Calculated properties

Q: What does optPBE-vdW give for the (100) surface of Y2ZrCo2 in Immm (7.5 Å film)?
A: The electronic DOS in a window of about ±0.2 eV centered on the Fermi energy is 1.059 states/eV per atom.

Task: estimate the HSE06 result for the (10-11) surface of Au4Zn in R-3m (5.0 Å film).
Answer: electronic DOS in a window of about ±0.2 eV centered on the Fermi energy 0.259 states/eV per atom

Task: estimate the HSE06 result for a (101)-oriented surface of Ba₂La₄Sb₃O₂ in No. 139 (thickness t = 14.5 Å).
Answer: electronic DOS in a window of about ±0.2 eV centered on the Fermi energy 0.468 states/eV per atom

Q: What does HSEsol give for a (100)-oriented surface of Zr₃Ta₂C₅ in No. 12 (thickness t = 14.0 Å)?
A: The electronic DOS in a window of about ±0.2 eV centered on the Fermi energy is 0.283 states/eV per atom.

Task: estimate the r²SCAN result for the (100) surface of Pd7In in I4/mmm (7.8 Å film).
Answer: electronic DOS in a window of about ±0.2 eV centered on the Fermi energy 1.209 states/eV per atom

Q: What does HSE06 give for Heusler ZrCo₂Al?
A: The electronic DOS in a window of about ±0.2 eV centered on the Fermi energy is 0.369 states/eV per atom, the spin polarisation in the vicinity of the Fermi level is 32.71 % and the largest single-site spin moment (m_max) is 1.067 μ_B.

Task: estimate the HSE06 result for a (110)-oriented surface of Au₅Cu₃ in No. 123 (thickness t = 8.0 Å) (remark: doubtful).
Answer: electronic DOS in a window of about ±0.2 eV centered on the Fermi energy 0.263 states/eV per atom

Task: estimate the r²SCAN result for V₂GaC in No. 166.
Answer: electronic DOS in a window of about ±0.2 eV centered on the Fermi energy 0.610 states/eV per atom and average vF 3.251 10⁵ m/s

Task: estimate the PBEsol result for the (11-20) surface of Nb2GaC in R-3m (7.8 Å film).
Answer: electronic DOS in a window of about ±0.2 eV centered on the Fermi energy 0.678 states/eV per atom

Q: What does r²SCAN give for a (001) slab of AlSn₄ (thickness of about 13 Å, with substitution of the outermost Sn by In)?
A: The electronic DOS in a window of about ±0.2 eV centered on the Fermi energy is 0.470 states/eV per atom.

Q: What does r²SCAN give for a (110)-oriented surface of PdAu₂Sn₄ in No. 12 (thickness t = 11.7 Å)?
A: The electronic DOS in a window of about ±0.2 eV centered on the Fermi energy is 0.397 states/eV per atom.

Task: estimate the HSE06 result for a (101̄0)-oriented surface of NiIn₆Bi₂ in No. 189 (thickness t = 13.8 Å).
Answer: electronic DOS in a window of about ±0.2 eV centered on the Fermi energy 0.348 states/eV per atom

Task: estimate the r²SCAN result for the (110) surface of YAg8 in I4/mmm (6.2 Å film).
Answer: electronic DOS in a window of about ±0.2 eV centered on the Fermi energy 0.369 states/eV per atom

Q: What does HSE06 give for InAuCuBi in No. 156?
A: The electronic DOS in a window of about ±0.2 eV centered on the Fermi energy is 0.286 states/eV per atom and the average vF is 11.89 10⁵ m/s.

Task: estimate the LDA result for a (110)-oriented surface of CaY₂Pd in No. 123 (thickness t = 10.0 Å) (remark: doubtful).
Answer: electronic DOS in a window of about ±0.2 eV centered on the Fermi energy 1.143 states/eV per atom

Task: estimate the HISS result for V₄GaGe in No. 123.
Answer: electronic DOS in a window of about ±0.2 eV centered on the Fermi energy 0.366 states/eV per atom

Task: estimate the BEEF-vdW result for a (101̄0)-oriented surface of BaRh₂In in No. 194 (thickness t = 12.0 Å).
Answer: electronic DOS in a window of about ±0.2 eV centered on the Fermi energy 0.698 states/eV per atom

Q: What does r²SCAN give for a (101̄0)-oriented surface of In₂PSb in No. 164 (thickness t = 6.9 Å) (remark: doubtful)?
A: The electronic DOS in a window of about ±0.2 eV centered on the Fermi energy is 0.315 states/eV per atom.

Q: What does HSE03 give for a (100)-oriented surface of PtAgCu₂ in No. 139 (thickness t = 8.0 Å) (remark: doubtful)?
A: The electronic DOS in a window of about ±0.2 eV centered on the Fermi energy is 0.279 states/eV per atom.

Task: estimate the r²SCAN result for the (110) surface of Fr2NbBr6 in Fm-3m (11.4 Å film).
Answer: electronic DOS in a window of about ±0.2 eV centered on the Fermi energy 1.438 states/eV per atom

Task: estimate the r²SCAN result for a (100)-oriented surface of SrNi₂Ga₂ in No. 129 (thickness t = 8.4 Å).
Answer: electronic DOS in a window of about ±0.2 eV centered on the Fermi energy 0.540 states/eV per atom

Task: estimate the HISS result for a (101̄0)-oriented surface of GdPdTl in No. 189 (thickness t = 13.3 Å).
Answer: electronic DOS in a window of about ±0.2 eV centered on the Fermi energy 0.475 states/eV per atom, spin polarisation in the vicinity of the Fermi level -7.28 % and largest single-site spin moment (m_max) 7.187 μ_B

Task: estimate the MVS result for the (010) surface of Ca3YZr2N6 in C2/m (15.1 Å film).
Answer: electronic DOS in a window of about ±0.2 eV centered on the Fermi energy 0.471 states/eV per atom

Q: What does PBEsol give for a (110)-oriented surface of Hf₃Fe₂Cu in No. 123 (thickness t = 6.6 Å)?
A: The electronic DOS in a window of about ±0.2 eV centered on the Fermi energy is 0.870 states/eV per atom.

Q: What does HSE06 give for a (311)-oriented surface of RhCo₃ in No. 221 (thickness t = 4.3 Å)?
A: The electronic DOS in a window of about ±0.2 eV centered on the Fermi energy is 0.234 states/eV per atom, the spin polarisation in the vicinity of the Fermi level is -11.98 % and the largest single-site spin moment (m_max) is 2.313 μ_B.

Q: What does r²SCAN give for MgYSc₄ in No. 123?
A: The electronic DOS in a window of about ±0.2 eV centered on the Fermi energy is 1.545 states/eV per atom.

Q: What does OFR2 give for a (101) slab of MgSc₄Ag (~13 Å thick)?
A: The electronic DOS in a window of about ±0.2 eV centered on the Fermi energy is 1.683 states/eV per atom.

Task: estimate the PBEsol result for Ti₂VSi₂Ge in No. 65.
Answer: electronic DOS in a window of about ±0.2 eV centered on the Fermi energy 0.603 states/eV per atom

Q: What does PBEsol+SOC give for a (110)-oriented surface of Pd₂NiAu in No. 123 (thickness t = 3.9 Å)?
A: The electronic DOS in a window of about ±0.2 eV centered on the Fermi energy is 1.456 states/eV per atom, the largest single-site spin moment (m_max) is 0.954 μ_B and the highest atom-resolved orbital moment mL in absolute value is 0.130 μ_B.

Q: What does SOGGA give for the (11-20) surface of MoRhCo2 in P3m1 (4.0 Å film)?
A: The electronic DOS in a window of about ±0.2 eV centered on the Fermi energy is 1.404 states/eV per atom, the spin polarisation in the vicinity of the Fermi level is -43.66 % and the largest single-site spin moment (m_max) is 1.975 μ_B.

Q: What does r²SCAN give for a (10-10) film of Ti6SnSb2 (about 12 Å thick (on the ordered crystal's own axes), with Hf for the outermost Ti) (remark: doubtful: the cells may be in different spin or electronic states, so their differences needn't come from the stated change)?
A: The electronic DOS in a window of about ±0.2 eV centered on the Fermi energy is 0.657 states/eV per atom.

Task: estimate the r²SCAN+SOC result for Sc₃Pd₂Zn in No. 123.
Answer: electronic DOS in a window of about ±0.2 eV centered on the Fermi energy 0.588 states/eV per atom